## RhPt2NiAl4 (Cmmm)
DFT-PBEsol results
minimum optical phonon frequency ω_min at the Γ point (imaginary modes negative): 70.25 cm^-1

## NbMoCo2 (Cmmm)
MACE-MPA-0 (machine-learned potential) results
bulk elastic modulus: 230 GPa

## L12 trinickel aluminide
DFT-r2SCAN results
minimum optical phonon frequency ω_min at the Γ point (imaginary modes negative): 217.9 cm^-1

## Sc2GaN3 (C2/m)
DFT-r2SCAN results
remark: without LO-TO splitting
highest optical phonon frequency at Γ: 706 cm^-1